| Compound | Symmetry | System | Theory | Remark | Result |
|---|---|---|---|---|---|
| Au<sub>2</sub>AgTeSe<sub>3</sub>Br | Cm | - | DFT-PBEsol | doubtful | ε<sub>∞</sub> (isotropic average) 13.89; n<sub>avg</sub> (long-wavelength limit, mean over directions) 3.727 |
| CuAuPt<sub>2</sub> | P4/mmm | - | DFT-r2SCAN | - | density 18.02 g cm⁻³; average nearest-neighbor distance ⟨d<sub>NN</sub>⟩ 2.750 angstrom; cell parameter a 3.889 angstrom; lattice parameter c 3.963 angstrom; mean distance d<sub>avg</sub> of the 12 nearest atoms from the Pt site 2.768 angstrom |
| HgCu<sub>2</sub>GeSSe<sub>3</sub> | Cm | - | DFT-HSE06 | - | calculated band gap 0.67 eV |
| HfSnS4 | P3m1 | +0.75% biaxial strain in the (0001) plane | PBE0-1/3 | - | calculated lowest direct bandgap 3.881 eV |